Computed values

| compound | system | method | remark | specific resistance added to the clean boundary's [fΩ m²] | specific resistance [fΩ m²] | mean electron reflection probability [%] | Landauer conductance per area [×10¹⁵ S/m²] |
|---|---|---|---|---|---|---|---|
| N segregated to the Σ17 (530)[001] symmetrical tilt grain boundary in body-centered cubic W | interstitial occupancy, solute areal density of 3.42×10¹⁴ cm⁻² | r2SCAN + Landauer transport | this method missed its lab check on pure metals' clean boundaries; the solute changed the boundary's structure; the functionals differ widely on the added resistance; may not be converged | -0.020 | 1.52 | 56.2 | 0.3686 |